Calculations on a Zn atom (bonded to 4 O at 1.88 to 1.99 Å) in amorphous InGaZnO4 of low density (5.24 g/cm³) (defect-free, quenched sample 1) with HSE06 on r2SCAN geometries (remark: such values missed their lab check; a learned potential made the glass) yield a ⁶⁷Zn NQCC (C_Q) of -23.1 MHz.